Computed values

Calculations on LiGe2 [Cmcm, No. 63] with r²SCAN yield a formation energy of 0.00 eV per atom.
Calculations on CaLaMg2 [Fm-3m, No. 225] with PBEsol with the coupling to phonons yield a Sommerfeld coefficient γ of 15.73 mJ/(mol K²).
Calculations on Al(HF2)F2 [Cccm, No. 66] with r²SCAN, of the electrons alone, at long wavelengths yield a refractive index of 1.368 and a birefringence of 0.029.
Calculations on RbLuF4 [Pnma, No. 62] with r²SCAN yield a magnetic moment of 0.00 μB per atom.
Calculations on NaCd4P3 [P4/mmm] (temperature: 300) with PET-OMAD, anharmonic (SCPH) (on a structure that the potential relaxed and DFT didn't) yield a lowest static frequency in the superlattice at 300 K by SCPH in a learned potential of -7 cm⁻¹, a static frequency of the softest mode that doubles the cell at 300 K by SCPH in a learned potential of -7 cm⁻¹, an anharmonicity σ at 300 K by SCPH in a learned potential of 0.37 and a vibrational free energy at 300 K by SCPH in a learned potential of -55.2 meV per atom.
Calculations on ZnGaAlSe4 [I-4, No. 82] with r²SCAN+rVV10 yield a calculated band gap of 2.56 eV.
With HSE06, we obtain for Co2UO6 [P-31m] a calculated band gap of 2.48 eV.
With r²SCAN+rVV10, we obtain for HfGeTe4 [Pmn21] a density of 6.71 g/cm³, an energy above competing phases of 21 meV/atom and a cohesive energy of 3.97 eV/atom. When HfGeTe4 (orthorhombic, Cmc21) is measured, the density is 7.35 g/cm³ (113 K, X-ray density).
Calculations on Hg2OCl [C2/m, No. 12] with r²SCAN+rVV10 yield a magnetic moment of 0.00 μB per atom.
Calculations on K2C2O4·H2O [C2/c] with r²SCAN+rVV10 yield a volume of 12.2 Å³ per atom.
With r²SCAN, we obtain for YAgS2 [R-3m, No. 166] a density of 5.05 g/cm³, an energy above competing phases of 35 meV/atom and a cohesive energy of 4.76 eV/atom.
With r²SCAN, we obtain for LiC2O2 [I4/m, No. 87] an electronic permittivity by r2SCAN of 2.39.